PBEsol predicts that In2GaAl3N6 in Cm (-0.75% biaxial strain in the (001) plane) has a volume of 12.0 Å³ per atom.